Simulation summary

[MGGAC] rhombohedral Ni2InTiO6 [R3, rhombohedral]: total magnetic moment per atom = 0.30 Bohr magnetons per atom